Computed values

Task: estimate the DFT-r2SCAN result for ZrCu4P3 (R-3m).
Answer: density 6.19 g/cm³, energy above competing phases 8 meV/atom, cohesive energy 4.45 eV/atom and states at Fermi level 0.27 per eV per atom

Q: What does DFT-PBE give for tetragonal AgO?
A: The magnetic moment is 0.00 μB per atom.

Q: What does r2SCAN+rVV10 give for Ta4WOsTe2 (P4mm) (remark: the magnetic order is undecided)?
A: The largest atomic moment is 0.22 μB, the magnetisation is 0.01 T, the size of the spin polarisation at Fermi level is 4 % and the lead of parallel spins over the best other order is 0.0 meV per magnetic atom.

Q: What does DFT-r2SCAN give for TbAuBi (P6_3mc)?
A: The density is 11.56 g/cm³, the energy above competing phases is 153 meV/atom and the states at Fermi level is 0.35 per eV per atom.

Task: estimate the DFT-r2SCAN result for Sr2Ag(BO3)2 (C2/m).
Answer: calculated band gap 0.66 eV

Q: What does DFT-HSE06 give for Rb2GeCl4 (I4/mmm)?
A: The calculated band gap is 2.12 eV.

Q: What does DFT-HSE06 give for NbTl3Po4 (I-43m)?
A: The calculated least direct gap is 1.50 eV.

Task: estimate the r2SCAN+U result for CoO(OH) (R3m).
Answer: calculated least direct gap 2.85 eV

Task: estimate the DFT-r2SCAN result for Rb2LiRhI6 (Fm-3m).
Answer: magnetic moment 0.00 μB per atom

Q: What does DFT-r2SCAN give for SrCaCu2N2 (P-4m2)?
A: The volume is 16.2 Å³ per atom.

Task: estimate the r2SCAN+U result for BaCo2(PO4)2·H2O (C2).
Answer: largest atomic moment 2.60 μB, magnetisation 0.00 T and lead of parallel spins over the best other order -7 meV per magnetic atom

Task: estimate the DFT-r2SCAN result for Na2MgI4 (Pnma).
Answer: density 3.52 g/cm³, energy above competing phases 15 meV/atom and cohesive energy 2.63 eV/atom

Task: estimate the r2SCAN+U result for Cr3NF5 (P1) (remark: the magnetic order is undecided).
Answer: magnetic moment 0.00 μB per atom

Q: What does DFT-r2SCAN give for Ba2AuBr2F3 (Cmme) (nonmagnetic calculation)?
A: The calculated band gap is 2.50 eV.

Q: What does r2SCAN+rVV10 give for double perovskite Ba2LuBiO6?
A: The calculated least direct gap is 2.52 eV.

Q: What does DFT-HSE06 give for ZnAl2O4 spinel (Fd-3m)?
A: The calculated band gap is 5.98 eV.

Task: estimate the r2SCAN+rVV10 result for K2Ti6O12S (C2/m).
Answer: density 3.27 g/cm³, energy above competing phases 48 meV/atom and cohesive energy 6.34 eV/atom

Task: estimate the DFT-HSE06 result for AgMoF8 (I-4m2).
Answer: volume 14.6 Å³ per atom

Q: What does r2SCAN+rVV10 give for Li2ZnSiS4 (Pmn2_1)?
A: The volume is 19.0 Å³ per atom.

Task: estimate the an optimally tuned hybrid (PBE-based) result for chalcopyrite CuAlTe2.
Answer: tuned share of exact exchange at short range 25.7 % and spread of the Wannier function that it's tuned on 5.26 Å²

Q: What does r2SCAN linear response give for CaMnTc2O6 (R3)?
A: The spin-wave stiffness by linear response is 429 meV Å².

Task: estimate the DFT-HSE06 result for Cs3SbBr6 (Fm-3m).
Answer: calculated least direct gap 3.57 eV

Q: What does DFT-HSE06 give for Ag3AsS4 (I-42m)?
A: The magnetic moment is 0.00 μB per atom.

Q: What does DFT-PBE give for Cu5In4S9 (C2)?
A: The density is 4.60 g/cm³, the energy above competing phases is -2 meV/atom, the cohesive energy is 3.49 eV/atom and the states at Fermi level is 0.33 per eV per atom.

Q: What does DFT-r2SCAN give for LiAlSBr2 (P3m1)?
A: The formation energy is -1.36 eV per atom.

Task: estimate the r2SCANh result for KLiS (P4/nmm).
Answer: volume 21.5 Å³ per atom

Q: What does DFT-HSE06 give for Ra2BiTe (C2/m)?
A: The calculated band gap is 0.47 eV.

Task: estimate the DFT-r2SCAN result for Na6MnO4 (P6_3mc).
Answer: volume 13.4 Å³ per atom

Task: estimate the r2SCAN+rVV10 result for TlAuI4 (C2/c) (remark: the crystal is unstable).
Answer: energy to give off solid I -0.06 eV per I atom

Task: estimate the DFT-HSE06 result for Cu2FeTiS4 (P-4m2).
Answer: calculated least direct gap 1.15 eV and density 3.86 g/cm³

Q: What does optB86b-vdW give for NbI3Br2 (P6_3/mmc)?
A: The magnetic moment is 0.00 μB per atom.

Q: What does DFT-r2SCAN give for Na3Nb5O10 (Amm2)?
A: The formation energy is -2.55 eV per atom.